First-principles data

- LaScO3 [R3c]: r2SCAN B0 134 GPa
- ZrTi3S8 [R-3m, No. 166]: rVV10 B0 39 GPa
- Ba5Bi2OS [P4/mmm, No. 123]: MACE-MPA-0 (machine-learned potential) B0 30 GPa
- HfTiMoPt [P4mm]: PET-OMat-S (machine-learned potential) B0 173 GPa
- Zr2Pt2Se7Te [P3m1, No. 156]: HSE06+D3(BJ) B0 57 GPa
- FePtPdNi5 [P4/mmm, No. 123]: PBEsol B0 228 GPa
- Rh2IrSb [I4/mmm]: PBEsol B0 250 GPa
- MgSc2SnN4 [I-42m, No. 121]: PET-OMat-S (machine-learned potential) B0 124 GPa